Q: What does r²SCAN give for the (11-20) face of WC-type MoN (12.8 Å thick)?
A: The mean nearest-neighbour (NN) spacing is 2.139 Å, the film thickness (nucleus to nucleus) is 11.32 Å and the shortest interatomic distance d_min is 2.080 Å.

Task: estimate the GGA-PBE result for the (10-10) face of Au5CuSn6 [No. 164] (3.8 Å thick).
Answer: mean nearest-neighbour (NN) spacing 2.734 Å, film thickness (nucleus to nucleus) 2.097 Å and shortest interatomic distance d_min 2.650 Å

Task: estimate the rev-vdW-DF2 result for a sheet of orthorhombic GeS [Pnma] (1 layer).
Answer: mean nearest-neighbour (NN) spacing 2.415 Å, vertical distance between the top and bottom atoms 2.577 Å, lattice parameter a 3.676 Å and lattice parameter b 4.320 Å

Q: What does r²SCAN give for the (11-20) face of anti-CdCl2-type Cs2O [No. 166] (6.2 Å thick)?
A: The mean nearest-neighbour (NN) spacing is 2.642 Å and the film thickness (nucleus to nucleus) is 4.379 Å.

Q: What does r²SCAN give for the (010) face of TiMoP2 [No. 44] (6.6 Å thick)?
A: The mean nearest-neighbour (NN) spacing is 2.443 Å, the film thickness (nucleus to nucleus) is 5.354 Å and the shortest interatomic distance d_min is 2.362 Å.

Q: What does GGA-PBE give for the (10-10) surface of δ-Al3Ni2 [P-3m1] (7.0 Å film)?
A: The mean nearest-neighbour (NN) spacing is 2.381 Å, the film thickness (nucleus to nucleus) is 5.602 Å and the shortest interatomic distance d_min is 2.326 Å.

Task: estimate the GGA-PBEsol result for the (100) face of ZrTiGe2Si2 [No. 5] (8.7 Å thick).
Answer: mean nearest-neighbour (NN) spacing 2.570 Å, film thickness (nucleus to nucleus) 6.682 Å and shortest interatomic distance d_min 2.513 Å

Q: What does GGA-PBEsol give for a two-dimensional structure of Sb2Te2Se?
A: The mean nearest-neighbour (NN) spacing is 2.815 Å, the vertical distance between the top and bottom atoms is 6.613 Å, the lattice parameter a is 4.161 Å, the lattice parameter b is 9.646 Å, the average distance from Se to its 3 nearest neighbors is 2.852 Å and the average distance from Te to its 3 nearest neighbors is 2.970 Å.

Q: What does PBE+D3(BJ) give for a two-dimensional structure of HfZrS4 [No. 10] (2-layer)?
A: The mean nearest-neighbour (NN) spacing is 2.545 Å, the vertical distance between the top and bottom atoms is 8.688 Å and the average layer-to-layer distance is 5.767 Å.

Q: What does GGA-PBE give for the (001) face of rocksalt YSb (12.4 Å thick)?
A: The mean nearest-neighbour (NN) spacing is 3.060 Å, the film thickness (nucleus to nucleus) is 9.570 Å and the shortest interatomic distance d_min is 3.012 Å.

Task: estimate the GGA-PBEsol result for a two-dimensional structure of BaSrF2I2.
Answer: mean nearest-neighbour (NN) spacing 2.824 Å, vertical distance between the top and bottom atoms 6.061 Å, lattice parameter a 6.113 Å, lattice parameter b 6.123 Å and average distance from Sr to its 4 nearest neighbors 2.473 Å

Q: What does rVV10 give for a two-dimensional structure of molybdomenite (PbSeO3) (3-layer)?
A: The mean nearest-neighbour (NN) spacing is 1.880 Å, the vertical distance between the top and bottom atoms is 11.55 Å and the average layer-to-layer distance is 4.209 Å.

Q: What does PBE+D3(BJ) give for a sheet of ZrNI [R-3m] (1 layer)?
A: The mean nearest-neighbour (NN) spacing is 2.459 Å, the vertical distance between the top and bottom atoms is 6.961 Å and the lattice parameter a is 3.709 Å.

Q: What does DFT-LDA give for the (100) face of Si2CGe [No. 31] (5.0 Å thick)?
A: The mean nearest-neighbour (NN) spacing is 1.987 Å, the film thickness (nucleus to nucleus) is 4.637 Å and the shortest interatomic distance d_min is 1.810 Å.

Q: What does GGA-PBEsol give for the (0001) surface of Co3Si [P63/mmc] (5.9 Å film)?
A: The mean nearest-neighbour (NN) spacing is 2.411 Å, the film thickness (nucleus to nucleus) is 4.072 Å and the shortest interatomic distance d_min is 2.399 Å.

Q: What does PBE+D3(BJ) give for a two-dimensional structure of HfSTe [No. 12] (2-layer)?
A: The mean nearest-neighbour (NN) spacing is 2.651 Å, the vertical distance between the top and bottom atoms is 10.36 Å and the average layer-to-layer distance is 6.503 Å.